First-principles data

wurtzite-derived Zn₂PN₃ / r2SCAN+rVV10 / bulk modulus B 200 GPa